Simulation summary

trigonal SnLi2STe2 in P3m1; LDA (remark: doubtful: it includes the strain energy of another functional's geometry); formation energy -0.6 eV/atom
hexagonal AlFe3U2 in P63/mmc; OFR2 (remark: doubtful: it includes the strain energy of another functional's geometry); formation energy -0.1 eV/atom